Computed values

- low-density non-crystalline InGaZnO₄ (mass density 5.53 g/cm³), Ga atom (neighbours O at 1.87, 1.87 and 1.88 Å; H at 1.57 Å; nearest metal Zn at 2.94 Å; 1.57 Å from the defect) at an O vacancy holding one H (charge -1; as H on metal; the missing O was bonded to 2 In and 1 Ga; nearest metals In at 1.9 Å, Ga at 1.9 Å, In at 2.1 Å, Zn at 3.9 Å and Zn at 3.9 Å): r²SCAN ΔSCF (remark: not checked against measurements; a learned potential made the glass; metals trap two of the electrons, and in HSE06 such forms are almost never as stable as charge +1; without the cell's charged background, about 0.2 eV higher per unit of positive charge) gallium 2p core-level binding energy minus its mean value in the film without defects -0.20 eV
- amorphous 2:3:1 indium-gallium-zinc oxide, Ga atom (neighbours O at 1.78, 1.85 and 1.90 Å; H at 1.59 Å; nearest metal In at 3.08 Å; 1.59 Å from the defect) at an O vacancy holding one H (charge -1; as H on metal; the missing O was bonded to 2 In and 1 Ga; nearest metals Ga at 1.8 Å, In at 2.2 Å, In at 2.2 Å, Ga at 3.4 Å and In at 3.5 Å): HSE06 ΔSCF on r²SCAN geometries (remark: not checked against measurements; a learned potential made the glass; it may ionize in a larger cell; metals trap two of the electrons, and in HSE06 such forms are almost never as stable as charge +1; includes a lasting rearrangement of the glass; without the cell's charged background, about 0.2 eV higher per unit of positive charge) gallium 2p core-level binding energy minus its mean value in the film without defects 0.32 eV
- amorphous GaZnO_x (Ga/Zn = 2/1), Ga atom (neighbours O at 1.81, 1.86, 1.91 and 1.92 Å; nearest metal Ga at 2.78 Å; 2.18 Å from the defect) at an O vacancy (charge +2; the missing O was bonded to 3 Ga; nearest metals Ga at 2.2 Å, Ga at 2.2 Å, Ga at 2.8 Å, Ga at 3.3 Å and Zn at 3.4 Å): r²SCAN ΔSCF (remark: not checked against measurements; a learned potential made the glass; includes a lasting rearrangement of the glass; without the cell's charged background, about 0.2 eV higher per unit of positive charge) gallium 2p core-level binding energy minus its mean value in the film without defects 0.65 eV
- amorphous 5:1:3 indium-gallium-zinc oxide, Ga atom (neighbours O at 1.89, 1.91, 1.98 and 2.11 Å; H at 1.61 Å; nearest metal In at 2.99 Å; 1.61 Å from the defect) at an O vacancy holding one H (charge -1; as H on metal; the missing O was bonded to 1 Ga and 2 Zn; nearest metals In at 1.6 Å, In at 1.8 Å, Zn at 1.9 Å, Zn at 3.5 Å and In at 3.6 Å): r²SCAN ΔSCF (remark: not checked against measurements; a learned potential made the glass; it may ionize in a larger cell; metals trap two of the electrons, and in HSE06 such forms are almost never as stable as charge +1; without the cell's charged background, about 0.2 eV higher per unit of positive charge) gallium 2p core-level binding energy minus its mean value in the film without defects 0.33 eV
- amorphous 1:2:1 indium-gallium-zinc oxide, Ga atom (with a share of the trapped electrons; neighbours O at 1.84, 1.92 and 1.94 Å; nearest metal Ga at 2.47 Å; 1.61 Å from the defect) at an O vacancy (charge 0; the missing O was bonded to 3 Ga; nearest metals Ga at 1.6 Å, Ga at 1.6 Å, Ga at 2.4 Å, Ga at 3.2 Å and Zn at 3.4 Å): r²SCAN ΔSCF (remark: not checked against measurements; a learned potential made the glass) gallium 2p core-level binding energy minus its mean value in the film without defects -0.35 eV
- amorphous Ga2O3, Ga atom (neighbours O at 1.85, 1.91, 1.93 and 2.06 Å; H at 1.63 Å; nearest metal Ga at 2.92 Å; 1.63 Å from the defect) at an O vacancy holding two H (charge +2; as one H on metal and a hydroxyl; the missing O was bonded to 3 Ga; nearest metals Ga at 1.8 Å, Ga at 1.9 Å, Ga at 2.2 Å, Ga at 2.8 Å and Ga at 2.9 Å): r²SCAN ΔSCF (remark: not checked against measurements; a learned potential made the glass; without the cell's charged background, about 0.2 eV higher per unit of positive charge) gallium 2p core-level binding energy minus its mean value in the film without defects 0.26 eV
- SiO₂ (amorphous) on Ga₂O₃(010) (β phase), Ga atom (bonded to 4 O at 1.78 to 1.86 Å; 0.6 Å into the β-Ga2O3 from the interface) in a stack: r²SCAN ΔSCF on HSE06 geometries (remark: atoms' shifts narrowly missed their lab check; one small model of the interface) Ga 2p binding energy shift with respect to the average peak position within the β-Ga₂O₃ -0.05 eV
- wurtzite gallium(III) nitride, Li interstitial defect (Liᵢ), charge +1, atom: Ga with 4 N at 1.89 to 2.01 Å and 1 Li at 2.32 Å, 2.3 Å from the defect: HSE06 ΔSCF on r²SCAN geometries (remark: such values missed their lab check, which had only other elements) ΔBE(Ga 2p) vs. defect-free bulk 0.65 eV